## PON (P2221)
r2SCAN results
net spin moment: 0.00 μ_B/atom